B3LYP-D4/C-PCM predicts that the SiF3-C6H5 cluster (modelling a low-k film, as deposited or after a plasma) undergoing Si-C bond cleavage by OH⁻ in water (with 3 extra explicit water molecules and 1 M etchant, via an associative route) (remark: this method missed its lab check) has a Gibbs free energy increase at 25 °C between the two points that define the ωB97M-V barrier of 142.7 kJ mol⁻¹.
DFT-HSE06 gives the vacancy–B complex (VO–BMg) in MgO (magnesium oxide) (charge +2, spin 1/2, about Cs symmetry, nucleus: O with 6 Mg at 2.05 to 2.12 Å, 2.1 Å from the atom with the most spin, mean of 2 alike) an isotropic hyperfine parameter a for ¹⁷O of -20.7 MHz, a ¹⁷O dipolar hyperfine coupling T (A∥ = a_iso + 2T) of -3.58 MHz, a ¹⁷O NQCC of -0.44 MHz, an asymmetry of the EFG tensor of 0.68, a ∫(ρ↑ − ρ↓) dV over the atom's Voronoi cell of 0.024 electrons and an integrated s spin density inside the atomic PAW sphere of 0.002 electrons.
DFT-r2SCAN predicts that Pd segregant at the Ta-terminated Mo(110)/WC-type TaN(0001) coincidence interface (interfacial solute density of one atom per 1.05 nm², 15:14 surface cells in coincidence at 0.4°, TaN side strained by 1.4% and -0.7%) (remark: not checked against measurements; an idealized interface, with no sites tried inside the TaN; the host has moments that may be an artifact) has a surface segregation energy E_seg^surf relative to substitution in bulk Mo, solute on the Mo fracture surface (negative if bound) of -1.29 eV.
r²SCAN+rVV10 gives one N2 molecule on free-standing graphene with a divacancy (physically adsorbed) (remark: the molecule can also react with the sheet) a perpendicular distance d of the centre of mass from the sheet's central plane of 3.03 angstrom, a lateral COM distance from the defect centre of 0.04 angstrom, an acute angle between the molecule's axis and the sheet's normal of 89 degrees, a Bader net charge Q_mol on the molecule of -0.01 e, a closest N(molecule)···C(sheet) contact of 3.29 angstrom and an intramolecular N–N distance of 1.100 angstrom.
HISS predicts that oxygen vacancy (V_O) close to the interface between amorphous ZrO2 and amorphous SiO2 (0.3 Å deep in a-SiO2 from interface 2, bonded to 1 Si and 2 Zr, for E_F at the valence band edge of a-ZrO2 and O2 molecules as the reservoir) (remark: one site in one model; not checked against measurements) has a defect formation energy in charge state +1 of 2.41 eV and a defect formation energy in charge state 0 of 6.16 eV.
HSE06 on r²SCAN geometries gives an H atom (neighbours Ga at 1.67 Å (which has 4 O), Zn at 1.72 Å (3 O); nearest O at 2.51 and 2.58 Å) at interstitial H (charge -1; as H on metal; nearest metals Ga at 1.7 Å, Zn at 1.7 Å, Zn at 2.7 Å, Ga at 3.3 Å and Ga at 3.3 Å) in amorphous InGaZnO4 (remark: such values missed their lab check, which had only other elements; a learned potential made the glass; usually not the lowest form at this charge; includes a lasting rearrangement of the glass) a ²H quadrupole coupling constant C_Q of 0.085 MHz and an asymmetry η_Q of the quadrupole coupling tensor of 0.15.
harmonic transition-state theory on RPBE//rev-vdW-DF2 predicts that the reaction Al(CH3)2(Cp)* → Al(CH3)2* + (Cp)* on Al-terminated NiAl(100) (remark: no saddle was found on the path) has a log10(k_rev/s⁻¹) at 300 °C, per site at unit coverages of 5.1 and a log10 of the fraction of gas-phase collisions with the surface that lead to reaction at 300 °C of 0.0.
DFT-r2SCAN gives a Zn atom (bonded to 4 O; 3.39 Å from the defect) at an O vacancy with one H 3.7 Å away (charge -1; as H on metal; the missing O was bonded to 1 In, 1 Ga and 2 Zn; the metals nearest to the vacant site are Zn at 1.6 Å, In at 2.0 Å, In at 2.2 Å, Zn at 2.3 Å and Ga at 3.0 Å) in non-crystalline In–Ga–Zn oxide with [In]:[Ga]:[Zn] = 4:2:3 (remark: not checked against measurements; a learned potential made the glass; it may ionize in a larger cell; metals trap two of the electrons, and in HSE06 such forms are almost never as stable as charge +1; without the cell's charged background, about 0.2 eV higher per unit of positive charge; with the core hole its sign may differ) a ΔE_B(Zn 1s, initial state) with respect to the pristine-film Zn average of 0.24 eV and a change in the atom's initial-state Zn 1s binding energy on introducing the defect of 0.01 eV.
r²SCAN ΔSCF predicts that an O atom (of a hydroxyl; neighbours Ga at 1.82 Å (which has 4 O), In at 2.20 Å (4 O); H at 0.979 Å; 0.98 Å from the defect) at interstitial H (charge -1; as a hydroxyl; nearest metals Ga at 2.4 Å, In at 2.8 Å, In at 3.0 Å, In at 3.2 Å and Ga at 3.2 Å) in amorphous In-Ga-Zn oxide (In:Ga:Zn = 3:2:1) (remark: a learned potential made the glass; it may ionize in a larger cell; metals trap two of the electrons, and in HSE06 such forms are almost never as stable as charge +1; includes a lasting rearrangement of the glass; without the cell's charged background, about 0.2 eV higher per unit of positive charge) has a ΔE_B(O 1s) with respect to the pristine-film O average of 0.95 eV.
ωB97M-V/SMD//B3LYP-D4 gives HO2⁻ cleavage of the Si–N bond in Si(OH)3–NHSi(OH)3 (Si3N4 cluster model) in aqueous solution, without O–O bond scission (with 3 extra explicit water molecules and 1 M etchant, via an associative route) (remark: this method missed its lab check) a Gibbs energy change ΔG for forming the prereaction complex from the separated reactants at 25 °C of -17.1 kJ mol⁻¹, an activation free energy from the separated reactants to the first transition state (Si–O bond formation) at 25 °C of 19.8 kJ mol⁻¹, a Gibbs free energy of the first intermediate (adduct) relative to the separated reactants at 25 °C of 1.2 kJ mol⁻¹, a ΔG‡(TS2, H transfer) measured from the separated reactants at 25 °C of 32.1 kJ mol⁻¹, a free energy of intermediate 2 (an adduct) with respect to the isolated reactants at 25 °C of -6.4 kJ mol⁻¹ and a relative Gibbs energy of TS3 (Si-N scission, 25 °C, separated reactants = 0) of 4.1 kJ mol⁻¹.
PBEsol on rescaled r²SCAN geometries gives Cl trapped at a vacancy of Mo in MoN in Pnma (Cl next to 5 Mo and 6 N, host N displaced off the lattice sites, including the vacancy's formation, Cl taken from HCl with release of H2, removed Mo referred to the pure element) (remark: not checked against measurements; the defect's cell may have distorted, which slightly raises its energy) an E_sol (no ZPE) of 6.12 eV and a solution energy including r2SCAN zero-point energy of 6.13 eV.
r²SCAN ΔSCF on r²SCAN+rVV10 geometries predicts that a C atom (in CH3; bonded to 3 H, and to Ti of the surface) of the adsorbed product of the step AlMe3 → AlMe2* + Me* on clean rutile TiO2(110) (areal coverage of 0.87 per square nanometer) (remark: its lab check passed, but had no case like this; the product may have lower forms) has an E_B(C 1s) (adsorbate-free surface E_vac = 0, calibrated to one experimental line) of 288.36 eV.
RPBE//r²SCAN+rVV10 gives the ligand transfer F* + AlCl(CH3)2 → Cl* + AlF(CH3)2, which hands Cl to the added Al atom (originally bonded to 5 F; already with 1 Cl in place of as many F) on AlF3/α-AlF3(01-12) with one AlF3 unit added (1.92 nm² surface cell) (remark: not checked against measurements) an E_ads before reaction (negative = bound) of -0.97 eV, a ΔE_rxn (separated reactants → separated products) of 0.36 eV, a reaction energy from the separated reactants to the adsorbed products, before desorption of -1.13 eV and a ΔE_des of the gaseous product of 1.49 eV.
PBE0-D3(BJ)//ωB97X-D3(BJ) predicts that the gas-phase dissociative electron attachment e⁻ + YH(OiPr)2 → YH(OiPr) + OiPr⁻ (remark: not checked against measurements) has a thermochemical threshold at 0 K of 3.14 eV.
DD-PBE0 on r²SCAN geometries predicts that sodium interstitial in amorphous Y2O3 (net charge +1, mean of the cells) (remark: not checked against measurements; a learned potential made the glass; a lower path may be missing) has an effective migration barrier over 10 Å, measured from the lowest site of 3.32 eV.
HSE06+D3(BJ)//r²SCAN+rVV10 predicts that a lone C ad-atom directly on GaAs(110), with no layer in between (remark: not checked against measurements; the adatom is metastable, as it's lower once it enters or rearranges the surface) has an energy of adsorption from the free atom (negative for stable adsorption) of -3.912 eV.
r²SCAN on HSE06 geometries gives the In–F complex (InSn–FO) in rutile SnO2 (charge +1, spin 1/2, about Cs symmetry, nucleus: Sn with 6 O at 2.05 to 2.08 Å, 4.87 Å from the atom with the most spin, mean of 2 alike) a ∫(ρ↑ − ρ↓) dV over the atom's Voronoi cell of 0.000 electrons.
DFT-r2SCAN gives nitrogen on the silicon sublattice at the Si core of a vacancy-type Frank partial in C1 Si1 in P63mc (4H polytype, b = 1/4[0001], line direction ⟨11-20⟩, fault plane (0001), lowest-energy core found, one defect every 12.3 Å along the line) (remark: this method missed its lab check in Si; the core shifts or is rebuilt, so it depends on the defects' spacing) an E_b to the dislocation (q = +1, E_b > 0 attractive) of 5.71 eV and an E_b to the dislocation (q = 0, E_b > 0 attractive) of 5.81 eV.
LAK on r²SCAN geometries gives a Zn atom (bonded to 4 O; 2.70 Å from the defect) at interstitial H (charge -1; as H on metal; nearest metals Zn at 1.6 Å, Zn at 1.6 Å, Zn at 2.6 Å, Zn at 2.7 Å and Zn at 2.9 Å) in a-InZnO (In:Zn = 1:5) (remark: such values missed their lab check; a learned potential made the glass; the structure isn't a minimum in HSE06; usually not the lowest form at this charge; includes a lasting rearrangement of the glass) an electric quadrupole interaction constant C_Q(⁶⁷Zn) of 10.8 MHz.
rev-vdW-DF2 on r²SCAN+rVV10 geometries gives one H2 molecule in Si-rich hydrogenated amorphous silicon nitride (a-SiN:H, 13 at.% H, Si52N56H16 supercell) (at the limiting aperture of a single model cell, centered 1.35 Å from the closest atom of the undeformed glass, with a nearest contact of 1.55 Å from diffusant H to network H) (remark: not checked against measurements; the glass is a bond-switching model; what the saddle joins is unconfirmed; a lower path may be missing; the top is approximate, as no saddle converged) an energy barrier for permeation from the gas phase to the highest saddle point on the most favourable path through the glass of 2.07 eV and a diffusion barrier (highest point on the lowest-barrier path through the glass, relative to the lowest-energy site) of 2.16 eV.
DFT-r2SCAN gives the N–Li complex (NO–LiGa) in β-Ga2O3 in C2/m (defect charge +3, 3-fold O site (O–Ga 1.84–1.94 Å) and 4-fold Ga site (Ga–O 1.84–1.87 Å)) (remark: such values missed their lab check) an O 1s E_B(defective) − E_B(pristine) in the initial-state picture for an atom 1.4 Å from the defect centre of 3.85 eV, an O 1s E_B(defective) − E_B(pristine) in the initial-state picture for an atom 1.8 Å from the defect centre of 3.58 eV, an O 1s E_B(defective) − E_B(pristine) in the initial-state picture for an atom 2.2 Å from the defect centre of -0.62 eV, an O 1s E_B(defective) − E_B(pristine) in the initial-state picture for an atom 2.7 Å from the defect centre of 1.24 eV, an O 1s E_B(defective) − E_B(pristine) in the initial-state picture for an atom 2.9 Å from the defect centre of 1.20 eV and an O 1s E_B(defective) − E_B(pristine) in the initial-state picture for an atom 3.2 Å from the defect centre of 1.08 eV.
r²SCAN ΔSCF on HSE06 geometries gives an O atom (bonded to 1 H at 0.99 Å and 2 Si at 1.75 to 1.86 Å; bonded to the added H; 0.9 Å into the amorphous SiO2 from the interface) at interstitial H (charge +1; 1.4 Å into the amorphous SiO2 from the interface) in a stack of SiO2/Si(111) (remark: atoms' shifts narrowly missed their lab check; one small model of the interface) an oxygen 1s binding energy minus its average over the interior of the amorphous SiO2 lacking the defect of 2.09 eV.
r²SCAN-D4//ωB97X-D3(BJ) predicts that the product complex of the gas-phase ligand exchange Nb((CH3)3CN)(N(CH3)2)3 + SiH(CH3)3 → NbH((CH3)3CN)(N(CH3)2)2 + Si(CH3)3(N(CH3)2) (singlet spin state) (remark: not checked against measurements) has a H − H(separated reactants) at 298 K of 8.0 kJ mol⁻¹.
r²SCAN+rVV10//rev-vdW-DF2 predicts that the reaction Rh(acac)(cod)* → Rh(acac)* + cod* on Rh(111) precovered with 5.1 H per nm² (1.57 nm² cell, acac: acetylacetonate, cod: 1,5-cyclooctadiene) (remark: the same calculation in rev-vdW-DF2 missed its lab check on clean surfaces' barriers; any barrier to entering the layer is left out; only an estimate, as no saddle converged; the slab's lower magnetic state isn't used) has a transition-state energy relative to the gas-phase reactant of -1.08 eV.
transition-state theory with Eckart tunneling on ωB97M-V//ωB97X-D3(BJ) gives the ligand redistribution Ga(C2H5)3(g) + SiCl(CH3)3(g) → Ga(C2H5)2Cl(g) + Si(CH2CH3)(CH3)3(g) (remark: not checked against measurements) a log10 k_HPL at 100 °C (k in cm³/molecule/s) of -32.0, a log10 k_HPL at 200 °C (k in cm³/molecule/s) of -28.7, a log10 k_HPL at 300 °C (k in cm³/molecule/s) of -26.5 and a log10 k_HPL at 400 °C (k in cm³/molecule/s) of -24.9.
DFT-HSE06 gives the Sc–N complex (ScHf–NO) in HfO2 (hafnium oxide) in Pca21 (ground-state structure at each charge state q) (remark: the supercell may bias an open shell's anisotropy; not checked against measurements) a slope of defect formation energy vs. (001) biaxial tensile strain, charge state +1, Fermi level at VBM of -28 meV/% and a formation energy change per unit tensile strain under [100] uniaxial stress, q = +1, E_F at the valence band maximum of 24 meV/%.
r²SCAN on r²SCAN+rVV10 geometries gives a C atom (bonded to H, 2 C and Zr; one of 5 alike) of intact adsorbed ZrCp(NMe2)3 on pristine copper (111) substrate (areal coverage of 0.67 per square nanometer) (remark: a charge-transfer final state, so the main line may lie higher) a QTAIM charge of C in the presence of the core hole, including the hole's charge of -1.28 e and a gain in QTAIM electron population of the adsorbate due to the core hole (exaggerates the charge transfer) of 0.71.
r²SCAN+rVV10 predicts that the reaction Si-O + CH3OH → Si-OCH3 + H-O of one molecule with one Si-O bond in amorphous SiO2 with one OH group per six Si atoms (Si36O75H6 model) (in the transition-state structure for one 1.63 Å bond of the attacked SiO4 unit, selected for a low-energy TS, the leaving O bridging 2 Si at an angle of 138°) (remark: the glass is a bond-switching model) has an attacked-Si Bader charge of 3.26 e, an atoms-in-molecules (AIM) net charge of the leaving oxygen of -1.55 e, a Bader effective charge of the O atom originating from the molecule of -1.34 e and a Bader charge of the transferred hydrogen of 0.66 e.
DFT-r2SCAN predicts that monoclinic ZrO2, space group P21/c, with Ge on 3.12% and Sn on 3.12% of cation sites (unstressed, disorder represented by a single Zr30GeSnO64 quasirandom cell) (remark: not checked against measurements) has an average high-frequency dielectric constant ε_∞ of 4.81.
DFT-PBEsol predicts that diffusion of the interstitial N along the coincidence interface of C54 TiSi2(001) with Si-terminated 3C-SiC(111) (surface unit cell ratio 3:7, rotation angle 10.7°, SiC strain 1.6% and 1%, axis convention a < b < c) (remark: the same calculation in r2SCAN missed its lab check; an idealized interface) has a migration barrier along [110] of 2.28 eV, an E_m in the plane, perpendicular to [110] of 2.28 eV, a minimum migration barrier over directions, relative to the bulk value of 1.47 eV and a migration barrier in the easiest direction minus the bulk's, plus the segregation energy of -0.86 eV.
RPBE//rev-vdW-DF2 gives Ti(CH3)Cl(ads) → Ti(CH3)(ads) + Cl(ads) on Al-terminated Al3Ti(110), Al(CH3)-precovered at 5.7 nm⁻² (surface cell area 1.4 nm²) (remark: an adsorbed state may be short-lived; the layer has a lower arrangement that the search missed; the barrier may be too high, as the path starts above the reactants' lowest state; the layer rearranges into a higher form than its reference, and a lower one may exist; the search may have missed a lower arrangement of the layer) a reverse activation barrier from the separately adsorbed products of 0.96 eV.
optB88-vdW on rev-vdW-DF2 geometries predicts that an ordered monolayer of the thiol C12H26S (R-SH → RS* + ½ H2, R = dodecyl) on bare Nb(110) (5.21 molecules per nm², 2 per cell) (remark: this kind of calculation missed its lab check; such changes were mostly too negative; noisy by about 0.05 eV) has an overlayer-induced change in work function ΔW of -2.25 eV.